First-principles data

At the r2SCAN+U level, the (100) surface of murdochite-type Ni6MnO8 (Fm-3m) shows a surface energy γ of 1.18 J/m^2. According to r2SCAN, on the structure from HSE06, of the electrons alone, at long wavelengths, T2-MgAl2C2 has an index of refraction computed with r²SCAN of 2.695 and an optical birefringence from the r2SCAN functional of 0.189. According to AMSET without the carriers' screening of phonons (r2SCAN's bands fitted to HSE06's, with spin-orbit coupling), Sr3B2N4 (Pm-3m) has a relative contribution of polar optical phonons to hole scattering in the pure crystal at 600 K of 99 %, a p-type power factor anisotropy at 600 K (AMSET, best-axis peak over worst-axis value at the same doping) of 1.0, a maximum p-type power factor along the best axis at 600 K from AMSET of 3.1 μW/(cm K²), an AMSET-predicted p-type electrical conductivity at a carrier density of 10¹⁹ cm⁻³ and T = 600 K of 4 S/cm and an AMSET carrier mobility at a p-type doping level of 10¹⁹ cm⁻³ and T = 600 K of 2 cm2/V·s. According to r²SCAN, monoclinic Cu2Ga2Se3S (C2) has a lattice thermal conductivity along the most conductive direction at 300 K (BTE, r2SCAN) of 7.46 W m⁻¹ K⁻¹.